Computed values

With r2SCAN+U, we obtain for Fe2MoO6 (Cc, #9) a shear modulus G of 37 GPa and a Young's modulus of elasticity of 101 GPa.
With DFT-PBEsol, we obtain for CrMn2SiC (Cmcm, #63) a shear modulus G of 118 GPa and a Young's modulus of elasticity of 306 GPa.
Calculations on Sr2RhCu2 (Immm, #71) with DFT-r2SCAN yield a shear modulus G of 23 GPa and a Young's modulus of elasticity of 62 GPa.
Calculations on PO2 (P2_1/m, #11) with r2SCAN+rVV10 yield a shear modulus G of 22 GPa and a Young's modulus of elasticity of 55 GPa.
With DFT-r2SCAN, we obtain for Ca3IrO6 (P2_1/c, #14) a shear modulus G of 62 GPa and a Young's modulus of elasticity of 161 GPa.
Calculations on thorium(IV) carbide (ThC) (P-3m1, #164) with DFT-r2SCAN yield a shear modulus G of 55 GPa and a Young's modulus of elasticity of 144 GPa.
With DFT-r2SCAN, we obtain for LaCo2B2 (I4/mmm, #139) a shear modulus G of 88 GPa and a Young's modulus of elasticity of 219 GPa.
Calculations on BaFe4O7 (Pmmn, #59) with DFT-r2SCAN yield a shear modulus G of 36 GPa and a Young's modulus of elasticity of 97 GPa.